First-principles data

Within DFT-LDA, cubic AlCoNbNi (F-43m) (remark: doubtful) is found to have a bulk modulus B_0 of 222 GPa.

cubic AlLiNbRh (F-43m) was studied in optB88-vdW, where its bulk modulus B_0 equals 152 GPa.

triclinic AuCsO8S2 (P-1) was studied in MACE-MPA-0 (machine-learned potential), where its bulk modulus B_0 equals 15 GPa.

Within HISS, tetragonal ordered Ba0.5Ca0.5O (P4/mmm) is found to have a bulk modulus B_0 of 93 GPa.

cubic AgCo4Pd (F-43m) was studied in EAM (force field), where its bulk modulus B_0 equals 170 GPa.

Within PET-OMat-S (machine-learned potential), cubic FK3O4Se (P-43m) is found to have a bulk modulus B_0 of 28 GPa.

Within SevenNet-0 (machine-learned potential), tetragonal Al4Ni3Ru2Ta (P4mm) is found to have a bulk modulus B_0 of 194 GPa.

Within DFT (PBEsol), trigonal CdHg3Se8Zn4 (P3m1) is found to have a bulk modulus B_0 of 56 GPa.

Within CHGNet 0.3.0 (machine-learned potential), trigonal BaHfNb2O8 (P-3m1) is found to have a bulk modulus B_0 of 43 GPa.

Within SevenNet-l3i5 (machine-learned potential), hexagonal BiCu6Sn (P-6m2) is found to have a bulk modulus B_0 of 87 GPa.

Ag2Cu5 (R-3m) was studied in SevenNet-l3i5 (machine-learned potential), where its bulk modulus B_0 equals 125 GPa.

TaSn2 (P6422) was studied in DFT (PBEsol), where its bulk modulus B_0 equals 129 GPa.

Within DFT (PBEsol), monoclinic CoF4Pb (C2/m) is found to have a bulk modulus B_0 of 44 GPa.

Within MACE-MPA-0 (machine-learned potential), trigonal AlIn2N2P (P3m1) is found to have a bulk modulus B_0 of 97 GPa.

tetragonal CdHgS4Zn2 (I-4) was studied in PET-MAD-S 1.6 (machine-learned potential), where its bulk modulus B_0 equals 66 GPa.

rhombohedral CoRuSi4 (R-3m) was studied in PET-OMat-S (machine-learned potential), where its bulk modulus B_0 equals 152 GPa.

orthorhombic ScOI (scandium oxyiodide) (Pmmn) was studied in rev-vdW-DF2, where its bulk modulus B_0 equals 36 GPa.

Within MACE-MPA-0 (machine-learned potential), hexagonal In3Sc5 (P6_3/mcm) is found to have a bulk modulus B_0 of 63 GPa.

tetragonal Pd4Si3Sr2Zn (P-4m2) was studied in r2SCAN meta-GGA, where its bulk modulus B_0 equals 102 GPa.

trigonal Ga2LaSi2 (P-3m1) (lattice parameters set to LaAl2Si2 values) was studied in DFT (PBEsol), where its bulk modulus B_0 equals 77 GPa.

orthorhombic Al4B3P7 (Imm2) (lattice parameters set to Al4B3As7 values) was studied in DFT (PBEsol), where its bulk modulus B_0 equals 61 GPa.

Within HSE06 hybrid DFT, monoclinic Au2InLaZn2 (C2/m) is found to have a bulk modulus B_0 of 78 GPa.

tetragonal Ba4FSbTe2 (I4/mmm) was studied in r2SCAN meta-GGA, where its bulk modulus B_0 equals 27 GPa.

Within PET-MAD-S 1.6 (machine-learned potential), orthorhombic BiCsNa2 (Pmmn) is found to have a bulk modulus B_0 of 10 GPa.

rhombohedral BiCl6Sc (R-3) was studied in r2SCAN meta-GGA, where its bulk modulus B_0 equals 24 GPa.

Within DFT (PBEsol), orthorhombic Mo2Si2TiZr (Pmn2_1) (lattice parameters set to HfZrMo2Si2 values) is found to have a bulk modulus B_0 of 164 GPa.

Within PET-OMAD-S (machine-learned potential), tetragonal Al2GeTe (I-42d) (external pressure of 4 GPa) is found to have a bulk modulus B_0 of 70 GPa.

Within r2SCAN meta-GGA, WPtGe (Pnma) is found to have a bulk modulus B_0 of 243 GPa.

Ca2PbO3 (P-3m1) was studied in DFT (PBEsol), where its bulk modulus B_0 equals 109 GPa.

La8W2Te4SeS (C2/m) was studied in PET-OMat-S (machine-learned potential), where its bulk modulus B_0 equals 52 GPa.

Within MACE-MPA-0 (machine-learned potential), rhombohedral In5N3P2 (R3m) is found to have a bulk modulus B_0 of 83 GPa.

tetragonal AlRh4Sc2Tl (P4/mmm) was studied in MACE-MPA-0 (machine-learned potential), where its bulk modulus B_0 equals 156 GPa.